DFT results

At the r²SCAN+rVV10 with HSE06 band edges level, Pnma LaYO3(110) on P-3m1 BaMg2As2(0001) shows a valence offset (film less substrate) of -2.57 eV and a conduction offset (film less substrate) of 2.21 eV.
At the r²SCAN with hybrid band edges level, GaN with a B2Ti2O7 overlayer (remark: a learned potential made the glass) shows a hole barrier of 1.607 eV.
At the r²SCAN+rVV10 with HSE06 band edges level, P42/mnm MoO2(100) on Aea2 Si2CN4(100) (remark: this method failed a lab check: a barrier's change between two metals on one substrate) shows an electron barrier of 3.86 eV and a hole barrier of 1.90 eV.
According to r²SCAN+rVV10, a cubic SrF2(110)/body-centered cubic Ta(110) junction (remark: this method missed its lab check) has an electronic permittivity of the film along the normal of 2.18.
According to HSE06+SOC, the GaN/InAlN (In fraction 0.0625) heterojunction on a (0001) GaN substrate (remark: this method failed a lab check: barrier for holes) has a hole barrier from the first layer into the second of 0.517 eV.
At the r²SCAN+rVV10 with HSE06 band edges level, orthorhombic MgB7(011) covered by cubic Ir(111) (remark: this method failed a lab check: a barrier's change between two metals on one substrate) shows an electron barrier of 1.21 eV and a hole barrier of 0.94 eV.
According to r2SCAN, the interface between Mg3Al and HfO2 (remark: a learned potential made the glass; this method failed a lab check: effective work function on HfO₂) has an effective work function of 3.313 eV.
According to r²SCAN+rVV10 with HSE06 band edges, Co(0001) on top of La-terminated La2SiO5(010) has an electron barrier of 2.32 eV.
According to r2SCAN, IrSn on Ge(110) has an interface energy of 0.51 J/m².
According to r²SCAN+rVV10 with HSE06 band edges, Be(0001) on ZrO2(101) (tetragonal zirconia structure) has an electron barrier of 1.43 eV.
According to r2SCAN, N substituting for Si at the Si(001)/SiO2 interface (rough model) (1.69×10¹⁴ per cm²) (remark: another sort of site lies lower; energies inside the oxide are probably several eV too high; a lone dopant may differ; an idealized interface; this method failed its lab check) has an energy relative to the main interface site (as an interstitial, in the interior of Si) of 1.62 eV, an energy relative to the main interface site (in place of Si, in the interior of Si) of 1.80 eV, an energy relative to the main interface site (in place of Si, in the sixth atomic layer of Si) of 1.71 eV, an energy relative to the main interface site (in place of Si, in the third atomic layer of Si) of 1.37 eV, an energy relative to the main interface site (in place of Si, in the first atomic layer of Si) of 4.31 eV and an energy relative to the main interface site (in place of Si, in the second atomic layer of Si) of 0.00 eV.
According to HSE06+SOC, the MgS/InAlP (In fraction 0.5) heterojunction on a (110) Ge substrate has a hole barrier from the first layer into the second of -2.013 eV, a calculated first layer's gap of 4.534 eV and a calculated second layer's gap of 2.166 eV.